Relaxed structures from a DFT study of interstitial H in amorphous In-Ga-Zn oxide (In:Ga:Zn = 2:3:1)

They can include metastable forms and reference structures, such as a clean host or a free molecule. Learned potentials proposed many of the starting structures, and made any amorphous part.

A periodic cell (Ga36HIn24O102Zn12, charge -1), relaxed in r2SCAN:
175
Lattice="12.9229 0 0 0 12.9229 0 0 0 12.9229" pbc="T T T"
Zn 12.572 3.426 0.035
O 7.343 8.405 0.074
Ga 2.833 4.002 0.306
Zn 5.926 4.371 0.419
O 1.119 4.613 0.396
O 1.73 7.79 0.55
O 4.362 2.976 0.679
Zn 1.193 11.266 0.733
O 8.794 2.671 0.76
Ga 9.538 4.344 0.776
O 8.207 5.633 0.808
Zn 10.406 11.507 0.928
Ga 12.14 8.759 1.016
O 6.471 1.176 1.124
O 4.54 8.397 1.137
Ga 2.909 9.09 1.128
O 5.678 11.012 1.108
O 3.868 12.861 1.077
O 11.814 2.043 1.224
O 10.447 9.546 1.219
Ga 2.545 1.188 1.284
Ga 7.087 12.299 1.32
Zn 4.72 6.6 1.552
O 8.888 12.733 1.629
O 3.434 5.22 1.712
In 1.125 6.163 1.809
O 12.129 7.115 1.816
In 6.381 9.132 1.805
O 1.239 12.883 1.777
Ga 7.421 2.514 1.94
O 0.139 10.091 1.942
Ga 12.579 0.684 2.183
O 6.389 4.031 2.246
O 2.496 2.577 2.572
O 9.918 4.377 2.641
O 8.118 9.988 2.63
O 2.884 10.275 2.564
O 11.348 12.267 2.611
Zn 7.684 5.891 2.698
Zn 11.407 3.044 2.826
O 6.273 7.206 2.75
Ga 9.625 9.022 2.842
In 4.454 11.649 2.846
O 12.804 4.544 2.859
In 4.196 3.704 3.047
O 6.523 12.386 3.197
In 11.125 6.052 3.287
O 9.331 7.23 3.375
In 9.567 0.274 3.53
O 2.01 7.189 3.457
O 0.161 1.784 3.634
O 7.957 1.951 3.631
Ga 12.316 10.73 3.582
Ga 1.112 3.405 3.679
O 5.65 9.895 3.872
Zn 2.27 9.161 3.969
O 10.825 9.723 4.106
O 4.201 0.346 4.227
Zn 7.352 10.831 4.222
O 10.536 1.961 4.408
In 6.169 1.074 4.477
O 2.512 4.337 4.486
O 4.698 5.885 4.464
O 7.535 5.179 4.615
In 5.432 7.959 4.595
O 5.38 3.044 4.657
In 9.009 3.477 4.689
Ga 2.884 6.189 4.718
O 12.326 6.395 4.906
O 0.614 9.692 4.854
O 12.555 12.109 4.87
O 8.714 12.026 4.996
Ga 5.876 4.69 5.33
O 10.135 5.151 5.287
O 3.525 8.405 5.34
In 12.407 1.317 5.536
O 0.096 3.537 5.586
In 8.644 6.746 5.565
O 8.581 8.833 5.666
O 2.767 11.119 5.949
In 3.303 0.597 6.008
In 0.429 7.762 5.961
Ga 0.958 11.423 5.954
Ga 11.848 4.983 6.121
In 10.429 9.668 6.201
O 6.665 0.554 6.434
O 2.121 6.209 6.396
O 6.48 7.552 6.375
O 1.301 0.485 6.494
O 8.14 3.234 6.636
O 3.3 2.616 6.828
In 1.781 4.068 6.754
Ga 3.234 9.523 6.81
Ga 8.387 12.232 6.807
O 7.012 10.866 7.033
O 5.505 4.955 7.085
O 11.901 8.616 7.178
Ga 7.456 9.023 7.292
O 9.978 11.34 7.34
O 10.944 3.859 7.431
O 12.77 5.911 7.444
O 11.665 1.159 7.468
O 1.681 8.657 7.502
O 0.025 11.104 7.542
Ga 7.268 1.871 7.597
O 8.698 6.078 7.622
Ga 9.198 4.311 7.751
Ga 5.5 11.698 7.808
O 4.071 12.913 7.831
Ga 5.667 6.597 7.949
O 8.675 0.745 8.04
O 4.546 10.096 7.989
O 4.043 7.472 8.207
O 9.08 9.018 8.249
O 0.858 2.826 8.35
Ga 2.327 6.78 8.259
Ga 12.144 12.537 8.334
Zn 1.904 1.18 8.377
In 4.385 3.586 8.403
Ga 11.957 2.788 8.546
Ga 0.107 9.486 8.492
O 2.609 4.869 8.665
O 6.243 2.686 8.844
O 6.649 7.99 8.893
Ga 9.845 10.625 9.127
Ga 12.401 6.1 9.208
O 6.094 12.67 9.258
In 8.832 7.266 9.425
O 0.683 0.036 9.483
O 9.018 3.82 9.512
Ga 9.665 0.873 9.603
O 3.339 2.055 9.628
O 5.36 5.329 9.643
O 11.476 9.769 9.616
O 10.829 12.338 9.627
O 1.031 7.057 9.666
In 4.796 8.899 9.716
Ga 4.374 0.484 9.762
O 12.372 4.4 9.894
O 10.923 6.885 9.932
O 1.347 9.849 9.915
O 11.044 2.051 10.03
O 8.294 11.15 9.982
In 1.575 3.649 10.243
In 7.09 4.105 10.233
Ga 1.561 11.585 10.503
O 3.325 12.05 10.53
Zn 10.578 3.999 10.704
Ga 7.225 12.606 10.74
O 7.928 5.998 10.849
O 8.416 1.099 10.915
O 3.598 7.625 10.928
Ga 11.094 8.491 10.895
Ga 4.325 5.941 11.086
O 9.282 8.626 11.081
O 5.624 10.164 11.095
In 12.317 0.634 11.354
In 1.593 8.326 11.396
O 5.359 0.433 11.495
O 0.495 2.398 11.519
O 3.136 4.573 11.465
In 7.7 9.898 11.604
O 6.423 3.204 11.918
O 0.575 11.97 11.978
O 12.436 8.561 12.114
In 4.394 11.471 12.325
Ga 7.41 6.701 12.437
O 7.598 11.838 12.439
O 10.884 4.395 12.523
O 10.767 12.823 12.501
O 5.557 6.08 12.553
O 2.622 10.225 12.605
Ga 5.439 1.801 12.652
Zn 9.248 1.001 12.781
H 2.17 2.011 12.901

A periodic cell (Ga36HIn24O102Zn12, charge -1), relaxed in HSE06:
175
Lattice="12.9229 0 0 0 12.9229 0 0 0 12.9229" pbc="T T T"
Zn 12.58 3.443 0.043
O 7.323 8.397 0.071
Ga 2.835 4.004 0.298
Zn 5.906 4.353 0.401
O 1.13 4.623 0.427
O 1.732 7.8 0.535
O 4.347 2.952 0.623
Zn 1.212 11.286 0.748
O 8.799 2.679 0.779
Ga 9.538 4.35 0.784
O 8.207 5.636 0.807
Zn 10.422 11.539 0.933
Ga 12.139 8.771 1.015
O 6.484 1.18 1.095
O 4.538 8.394 1.142
Ga 2.916 9.094 1.116
O 5.676 11.013 1.108
O 3.86 12.844 1.085
O 10.455 9.565 1.223
Ga 2.559 1.19 1.292
O 11.846 2.063 1.251
Ga 7.081 12.305 1.308
Zn 4.734 6.601 1.555
O 8.883 12.734 1.632
O 3.469 5.2 1.7
In 1.125 6.182 1.804
O 12.141 7.131 1.823
In 6.371 9.133 1.799
O 1.243 12.899 1.794
Ga 7.414 2.514 1.938
O 0.13 10.106 1.941
Ga 12.592 0.702 2.21
O 6.361 4.011 2.227
O 2.527 2.574 2.585
O 9.939 4.402 2.639
O 8.106 9.966 2.627
O 2.892 10.26 2.567
O 11.349 12.296 2.624
Zn 7.72 5.946 2.7
Zn 11.422 3.065 2.842
O 6.273 7.22 2.762
Ga 9.628 9.032 2.833
In 4.451 11.648 2.839
O 12.823 4.558 2.878
In 4.208 3.712 3.043
O 6.508 12.41 3.179
In 11.141 6.066 3.287
O 2.034 7.176 3.435
O 9.354 7.24 3.369
In 9.56 0.288 3.526
O 7.954 1.966 3.63
Ga 12.316 10.738 3.581
O 0.185 1.799 3.658
Ga 1.136 3.414 3.669
O 5.641 9.898 3.861
Zn 2.258 9.15 3.97
O 10.814 9.751 4.1
Zn 7.339 10.855 4.184
O 4.218 0.313 4.261
O 10.54 1.963 4.396
In 6.165 1.084 4.474
O 2.527 4.337 4.489
O 4.694 5.903 4.476
O 5.389 3.056 4.642
O 7.544 5.186 4.611
In 5.424 7.973 4.595
In 9.02 3.479 4.686
Ga 2.878 6.194 4.727
O 12.319 6.41 4.907
O 0.604 9.681 4.859
O 12.583 12.115 4.86
O 8.707 12.033 4.978
Ga 5.878 4.705 5.316
O 10.142 5.147 5.29
O 3.517 8.396 5.347
In 12.429 1.317 5.538
O 0.108 3.551 5.608
In 8.659 6.723 5.58
O 8.599 8.789 5.69
In 3.307 0.563 6.023
In 0.392 7.766 5.992
O 2.75 11.094 5.978
Ga 0.952 11.408 5.96
Ga 11.86 4.992 6.125
In 10.411 9.685 6.175
O 6.717 0.584 6.405
O 2.092 6.192 6.394
O 6.462 7.564 6.368
O 1.315 0.482 6.503
O 8.18 3.244 6.633
In 1.813 4.038 6.736
O 3.318 2.595 6.824
Ga 3.212 9.496 6.826
Ga 8.354 12.24 6.789
O 6.988 10.853 7.029
O 5.51 4.954 7.076
O 11.876 8.668 7.166
Ga 7.45 9.008 7.29
O 9.922 11.319 7.322
O 10.958 3.874 7.441
O 12.721 5.978 7.446
O 11.685 1.162 7.456
O 1.652 8.644 7.517
Ga 7.3 1.887 7.583
O 8.71 6.08 7.628
O 0.021 11.123 7.551
Ga 9.215 4.32 7.758
Ga 5.486 11.639 7.846
O 4.101 12.886 7.821
Ga 5.644 6.597 7.927
O 8.677 0.74 8.044
O 4.515 10.061 8.02
O 4.018 7.449 8.211
Ga 2.309 6.754 8.253
O 9.042 9.009 8.278
Ga 12.161 12.557 8.35
Zn 1.907 1.184 8.388
O 0.863 2.828 8.352
In 4.396 3.57 8.393
Ga 11.963 2.788 8.537
Ga 0.079 9.508 8.496
O 2.61 4.844 8.642
O 6.263 2.701 8.817
O 6.622 7.967 8.883
Ga 9.829 10.62 9.109
Ga 12.389 6.108 9.216
O 6.091 12.636 9.27
In 8.825 7.263 9.433
O 0.687 0.038 9.502
O 9.014 3.835 9.515
Ga 9.671 0.857 9.602
O 3.364 2.037 9.61
O 5.342 5.305 9.64
O 11.448 9.758 9.618
O 10.823 12.325 9.598
O 1.042 7.019 9.683
In 4.798 8.866 9.728
Ga 4.378 0.462 9.759
O 12.375 4.405 9.881
O 10.915 6.888 9.942
O 1.31 9.846 9.935
O 11.053 2.039 10.013
O 8.301 11.137 10.002
In 1.564 3.666 10.227
In 7.085 4.115 10.217
Ga 1.562 11.577 10.522
O 3.324 12.039 10.531
Zn 10.587 3.987 10.7
Ga 7.236 12.586 10.74
O 7.902 6.007 10.839
O 8.426 1.074 10.914
O 3.592 7.616 10.929
Ga 11.074 8.491 10.905
Ga 4.315 5.929 11.078
O 9.266 8.607 11.101
O 5.619 10.14 11.096
In 12.344 0.656 11.372
In 1.579 8.307 11.386
O 5.357 0.419 11.491
O 0.496 2.424 11.51
O 3.105 4.581 11.455
In 7.691 9.885 11.607
O 6.443 3.204 11.898
O 0.585 11.989 11.99
O 12.424 8.555 12.115
In 4.402 11.465 12.322
Ga 7.399 6.694 12.436
O 7.588 11.818 12.439
O 10.875 4.384 12.522
O 5.55 6.067 12.543
O 10.788 12.859 12.499
Ga 5.458 1.803 12.62
O 2.632 10.242 12.612
Zn 9.248 1.013 12.78
H 2.139 2.011 12.919
